Relaxed structures from a DFT study of the aqueous cleavage of the Si-C bond of Si(OSiH3)2(OH)-CH3 (a cluster model of a low-k organosilicate) by two HF; 3 further explicit waters, its parts already together

They can include metastable forms and fragments. Learned potentials proposed many of the starting structures.

The reactants' complex (1 C, 2 F, 18 H, 6 O and 3 Si atoms, singlet), relaxed in B3LYP-D4 in a continuum of water:
30
pbc="F F F"
O -0.898 0.197 -1.091
Si 0.668 -0.273 -0.935
O 0.955 -1.601 -1.841
Si 0.424 -2.808 -2.826
O 0.931 -0.73 0.636
Si 1.088 -2.177 1.444
C 1.763 1.125 -1.393
F -2.8 0.28 2.293
F -2.674 -1.017 0.405
O -1.575 2.781 -0.507
O 1.007 1.479 2.369
O -1.401 2.306 2.008
H -1.595 -0.29 -0.578
H -1.007 -2.602 -3.155
H 1.232 -2.799 -4.068
H 0.595 -4.104 -2.129
H 0.002 -3.099 1.039
H 2.402 -2.784 1.129
H 0.997 -1.874 2.888
H 1.552 1.462 -2.42
H 1.608 1.975 -0.711
H 2.821 0.822 -1.337
H -1.993 1.475 2.147
H -2.742 -0.416 1.304
H -1.314 1.888 -0.844
H -0.892 3.39 -0.829
H 1.673 2.113 2.06
H 1.077 0.71 1.762
H -0.432 2.014 2.169
H -1.47 2.557 1.012

The products' complex (1 C, 2 F, 18 H, 6 O and 3 Si atoms, singlet), relaxed in B3LYP-D4 in a continuum of water:
30
pbc="F F F"
O 1.305 0.684 -1.696
Si 0.464 1.186 -0.406
O 0.775 0.316 0.899
Si 1.365 -0.424 2.24
O -1.103 1.218 -0.761
Si -2.636 0.633 -0.586
C -1.443 2.499 2.586
F 0.886 2.709 -0.103
F 1.549 -2.902 -0.186
O 3.228 -1.04 -1.264
O -0.199 -1.033 -3.298
O -0.641 -2.326 -1
H 2.091 0.071 -1.543
H 1.394 0.553 3.354
H 2.737 -0.913 1.976
H 0.474 -1.553 2.588
H -3.01 -0.1 -1.816
H -3.545 1.785 -0.396
H -2.706 -0.266 0.587
H -1.609 1.414 2.534
H -1.981 2.913 3.45
H -1.811 2.972 1.664
H -0.982 -0.588 -3.656
H -0.367 2.697 2.692
H 0.609 -2.672 -0.536
H 3.862 -0.742 -0.593
H 0.331 -0.32 -2.876
H -0.556 -1.903 -1.902
H -1.202 -3.108 -1.118
H 2.719 -1.761 -0.833

The reactants' complex (1 C, 2 F, 18 H, 6 O and 3 Si atoms, singlet), relaxed in B3LYP-D4 in a continuum of water:
30
pbc="F F F"
O 1.052 -0.608 0.452
Si 0.902 0.926 -0.196
O 2.412 1.448 -0.524
Si 3.511 1.807 -1.701
O 0.096 0.791 -1.599
Si -1.219 0.852 -2.583
C 0.05 2.014 1.012
F -1.865 -3.783 0.967
F -2.673 0.01 0.214
O -0.419 -2.695 -0.642
O 0.105 -0.933 3.081
O -2.413 -1.379 2.202
H 0.228 -0.089 3.542
H 4.077 0.555 -2.259
H 2.86 2.582 -2.784
H 4.589 2.611 -1.082
H -0.752 1.257 -3.931
H -2.199 1.845 -2.087
H -1.839 -0.491 -2.667
H -0.936 1.599 1.268
H 0.643 2.109 1.934
H -0.095 3.018 0.584
H 1.932 -1.018 0.422
H -2.558 -0.559 1.036
H -1.26 -3.328 0.287
H 0.058 -1.927 -0.243
H -0.945 -2.328 -1.371
H 0.515 -0.801 2.198
H -1.521 -1.184 2.596
H -2.336 -2.299 1.874

An intermediate (1 C, 2 F, 18 H, 6 O and 3 Si atoms, singlet), relaxed in B3LYP-D4 in a continuum of water:
30
pbc="F F F"
O 1.173 0.677 -1.289
Si 0.112 1.536 -0.267
O -1.474 1.019 -0.112
Si -2.869 1.186 -0.96
O 0.54 0.299 1.029
Si -0.557 -0.514 1.965
C 0.747 2.946 0.776
F -0.326 2.542 -1.625
F 2.827 -0.158 1.474
O -1.311 -2.544 -1.476
O 1.188 -1.859 -1.46
O 2.502 -2.691 0.58
H 1.235 1.059 -2.178
H -3.332 2.596 -0.986
H -3.893 0.36 -0.273
H -2.717 0.697 -2.353
H -1.359 -1.502 1.206
H -1.463 0.404 2.694
H 0.25 -1.265 2.962
H 0.676 3.923 0.279
H 0.178 2.989 1.719
H 1.799 2.767 1.051
H 0.211 -2.147 -1.448
H 1.817 0.08 1.274
H 1.963 -3.173 1.227
H -1.722 -2.262 -0.642
H 1.201 -0.831 -1.376
H 1.669 -2.243 -0.637
H 2.723 -1.834 1.013
H -1.786 -2.054 -2.167

An intermediate (1 C, 2 F, 18 H, 6 O and 3 Si atoms, singlet), relaxed in B3LYP-D4 in a continuum of water:
30
pbc="F F F"
O 1.552 0.321 0.287
Si -0.412 0.173 0.636
O -0.514 0.632 -1.01
Si -1.671 1.335 -1.928
O -0.227 -1.645 -0.138
Si 0.068 -1.969 -1.768
C 0.006 -0.567 2.334
F -2.09 -0.053 0.772
F 0.381 3.729 -0.061
O 2.223 2.275 -1.357
O -0.215 -3.768 1.378
O -0.465 1.884 1.145
H 1.841 1.041 -0.354
H -2.795 0.407 -2.215
H -2.232 2.549 -1.285
H -1.046 1.721 -3.218
H 0.313 -3.431 -1.806
H 1.267 -1.254 -2.243
H -1.112 -1.657 -2.596
H -0.784 -1.268 2.646
H 0.071 0.211 3.112
H 0.958 -1.119 2.342
H 2.111 0.398 1.075
H -0.373 2.036 2.096
H 3.119 2.611 -1.202
H -0.235 -2.44 0.489
H 1.62 2.95 -0.969
H -0.853 -4.428 1.064
H -0.013 2.886 0.492
H -0.496 -3.559 2.284

An intermediate (1 C, 2 F, 18 H, 6 O and 3 Si atoms, singlet), relaxed in B3LYP-D4 in a continuum of water:
30
pbc="F F F"
O -1.841 0.256 -0.275
Si -0.921 1.037 0.888
O 0.567 1.611 0.44
Si 1.235 2.997 -0.144
O 0.101 -0.735 0.914
Si 1.775 -0.848 0.93
C -1.285 0.764 2.686
F -1.716 2.522 0.689
F -0.469 -3.357 -1.686
O -1.154 -2.994 0.894
O 1.38 0.382 -2.967
O -0.788 -1.103 -2.341
H 1.742 0.225 -3.853
H 0.559 3.425 -1.392
H 2.66 2.708 -0.426
H 1.144 4.086 0.86
H 2.363 -0.465 -0.369
H 2.329 -0.022 2.022
H 2.065 -2.279 1.188
H -1.771 -0.212 2.835
H -1.936 1.549 3.097
H -0.346 0.751 3.261
H -2.567 0.797 -0.623
H -0.581 -2.338 -1.992
H -0.983 -3.256 -0.04
H -0.437 -1.599 0.953
H -2.116 -2.896 0.962
H 2.122 0.217 -2.363
H -1.175 -0.612 -1.568
H 0.043 -0.614 -2.581
